DFT results

Calculations on HNEtMe adsorbed on α-quartz SiO2(0001) with 9.7 geminal silanols per nm² (coverage 0.70 per nm², intact) with HSE06-D3//r²SCAN+rVV10 (remark: the same calculation in r2SCAN+rVV10 missed its lab check; at best metastable, as a reacted form is lower in r2SCAN+rVV10) yield an adsorption energy, defined as E(adsorbate/surface) − E(surface) − E(free adsorbate) of -0.76 eV.
With r²SCAN+rVV10, we obtain for acetylacetone (enol) adsorbed on Si(111), with one CH3 on each top Si atom (coverage 0.87 per nm², intact) (remark: not checked against measurements) an adsorption energy, defined as E(adsorbate/surface) − E(surface) − E(free adsorbate) of -0.42 eV.